First-principles data

[PBEsol] GeO7Sc2Si (Cm) (remark: doubtful: the cell and its end members may not have kept one structure): enthalpy of mixing ΔH_mix from the C2/m end members Sc2Si2O7 and Sc2Ge2O7 = 4.389 meV per atom